Calculated properties

r²SCAN+rVV10 run on GaGeS (R-3m) finished: mass density = 4.36 g/cm³, signed distance to the hull of all other phases (positive above) = 50 meV atom⁻¹, cohesion energy = 3.86 eV atom⁻¹